| compound | system | functional | remark | infrared intensity per cell for polarization perpendicular to the surface [km/mol] |
|---|---|---|---|---|
| amorphous SiO2 with 4.1 OH/nm² | band of the antisymmetric C-H stretch of CH2 bonded to C and N (one mode per cell) at the reacting site after the step O-H* + (O)2Hf(NEtMe)2* → (O)3Hf(NEtMe)* + HNEtMe (earlier: Hf(NEtMe)4 binds at O-H and loses NEtMe as HNEtMe, then the grafted group loses NEtMe as HNEtMe to another O-H), in-plane cell area of 1.5 nm² | DFT (PBEsol) | not checked against measurements; one small patch, and a learned potential made the glass; the product may have lower forms | 14 |